* orthorhombic Ga7N3As3Sb (space group No. 44), -1% [100] uniaxial strain: PET-MAD-S 1.6 (machine-learned potential) energy relative to the unstrained cell 0.756 meV/atom, uniaxial stress, positive in tension -1.285 GPa
* orthorhombic CuCrO4 (space group No. 63), +1.6% [100] uniaxial strain: PET-OMat-S (machine-learned potential) energy relative to the unstrained cell 1.118 meV/atom, uniaxial stress, positive in tension 1.849 GPa
* tetragonal Mn4Co2GaSi (space group No. 115), ε_biax = +2.4% in the (001) plane, all other strains zero: PET-OMat-S (machine-learned potential) energy relative to the unstrained cell 16.11 meV/atom, mean in-plane stress, positive in tension 8.602 GPa
* Co4PtNi4 (space group I4/mmm), +2.4% uniaxial strain along [100], other dimensions held: SevenNet-l3i5 (machine-learned potential) energy relative to the unstrained cell 7.670 meV/atom, uniaxial stress, positive in tension 8.696 GPa
* tetragonal TaPd (space group No. 129), ε_biax = +3% in the (001) plane, all other strains zero: PET-MAD-S 1.6 (machine-learned potential) energy relative to the unstrained cell 38.23 meV/atom, mean in-plane stress, positive in tension 11.57 GPa
* triclinic C16H24Cl2N2O4 (space group No. 2), +1% biaxial strain parallel to (001): r2SCAN+D3(BJ)-ATM energy relative to the unstrained cell 0.120 meV/atom, mean in-plane stress, positive in tension 0.220 GPa
* rokühnite (H4FeO2Cl2), +1.5% [001] uniaxial strain: vdW-DF-cx (remark: doubtful) energy relative to the unstrained cell 0.339 meV/atom
* tetragonal Y4Hf3 (space group No. 139), +2% biaxial strain parallel to (001): GGA-PBEsol energy relative to the unstrained cell 4.116 meV/atom, mean in-plane stress, positive in tension 1.357 GPa
* monoclinic PdSnTeSe3 (space group No. 4), +2% [010] uniaxial strain: r²SCAN energy relative to the unstrained cell 2.058 meV/atom, uniaxial stress, positive in tension 1.138 GPa
* orthorhombic RbTe (space group No. 55), +1.6% [100] uniaxial strain: MACE-MPA-0 (machine-learned potential) energy relative to the unstrained cell 0.381 meV/atom, uniaxial stress, positive in tension 0.177 GPa
* orthorhombic Ta6W5Nb (space group No. 71), -1.5% biaxial strain parallel to (001): GGA-PBEsol (remark: doubtful) energy relative to the unstrained cell 8.061 meV/atom
* rhombohedral ordered Cd0.5Zn0.5Te (space group No. 160), -1% biaxial strain parallel to (0001): optB88-vdW energy relative to the unstrained cell 1.385 meV/atom, mean in-plane stress, positive in tension -0.689 GPa
* hexagonal ordered BaZnGe0.5Sn0.5 (space group No. 187), +1.5% [0001] uniaxial strain: GGA-PBEsol (remark: doubtful) energy relative to the unstrained cell 1.096 meV/atom
* orthorhombic Ta3W2Mo (space group No. 65), -1% biaxial strain parallel to (100): r²SCAN (remark: doubtful) energy relative to the unstrained cell 2.994 meV/atom
* tetragonal ordered Cd0.25Hg0.25Zn0.5S (space group No. 121), -2% [001] uniaxial strain: PET-MAD-S 1.6 (machine-learned potential) energy relative to the unstrained cell 0.960 meV/atom, uniaxial stress, positive in tension -0.687 GPa
* Fe2PtPd4Ni5 (space group Pm), +2.25% biaxial strain in the (001) plane: EAM (force field) energy relative to the unstrained cell 9.407 meV/atom, mean in-plane stress, positive in tension 5.197 GPa